Computed values

GGA-PBEsol gives the (100) surface of TbAgTe2 (P-421m) (3.5 Å film) (remark: not the ground state) a work function of 5.00 eV.
GGA-PBEsol predicts that a neutral Mo-on-Zr antisite in Zr2MoGe6 (C222) (36-atom cell, from the pure elements) has a defect formation energy of 1.49 eV.